Computed values

PBEsol run on Zr-Pt compound Zr5Pt3 in No. 193, molybdenum dopant on a zirconium site (8-fold site), 1/20 substitution finished: N(E) within ~0.4 eV of E_F = 1.016 states/eV per atom
r²SCAN run on Ir-Cu compound Ir2Cu3 in No. 166, (10-11) surface plane, 9.2 Å slab finished: N(E) within ~0.2 eV of E_F = 0.807 states/eV per atom
HSE06 run on Ag2Cd3HgAl2S8 in Pm finished: E_f = -0.69 eV per atom
PBEsol run on silver mercury indium sulfide (AgHg2InS4) in No. 8, (010) surface plane, 10.3 Å slab finished: VBM depth below vacuum = 5.59 eV